DFT results

1. FeCo2B [Pnma], (010) slab, thickness t = 6.5 Å: HSE (remark: doubtful) work function 4.0 eV
2. ZrNb2CrC4 [R3m], (11-20) slab, thickness t = 6.3 Å: GGA-PBEsol work function 3.9 eV
3. MgYAl4 [P-3m1], (10-10) slab, thickness t = 14.3 Å: GAM work function 3.4 eV
4. MgNi2Ga, (110)-oriented film, thickness t ≈ 8 Å: LDA work function 4.2 eV
5. Hf3Pd2NiGaAl2, (010) film, about 12 Å thick ({10-10} on the underlying hexagonal axes): HSE12 work function 4.2 eV
6. La4GeSb, (001)-oriented film, roughly 9 angstroms thick, using the ordered phase's crystallographic axes, outermost antimony atoms replaced by arsenic: r²SCAN work function 3.1 eV
7. LaY4Al5 [P4/mmm], (110) slab, thickness t = 10.2 Å: r²SCAN work function 3.1 eV
8. Pt2ZnGa2 [P4/mbm], (100) slab, thickness t = 10.4 Å: r²SCAN work function 4.9 eV
9. ZrTiC [C2/m], (110) slab, thickness t = 12.2 Å: r²SCAN work function 3.0 eV
10. Ba2ZnIn [Fm-3m], (110) slab, thickness t = 8.7 Å: r²SCAN work function 2.7 eV
11. silicon phosphide, V_P (q = 0) in a sheet, periodic cell with 64 atoms: TASK work function 5.3 eV
12. Hf2S3, (010)-oriented film, thickness t ≈ 11 Å: HSE work function 3.9 eV
13. CaZn [Pm-3m], (101) slab, thickness t = 10.2 Å: OFR2 work function 3.1 eV
14. TaMo2N3 [P-31m], (10-10) surface, 8.6 Å film: GGA-PBEsol work function 3.9 eV
15. Y2Rh2Au [P4/mbm], (100) surface, 7.1 Å film: r²SCAN work function 3.1 eV
16. Hf2WTiO8 [Immm], (010) slab, thickness t = 10.0 Å: GGA-PBEsol work function 5.0 eV